| Compound | Space group | Functional | Remark | Excess enthalpy over a mechanical mixture of I4/mcm TlS and I4/mcm InS [meV atom⁻¹] |
|---|---|---|---|---|
| InTl₃S₄ | I422, tetragonal | optB86b-vdW | doubtful: the cell and its end members may not have kept one structure | 96.17 |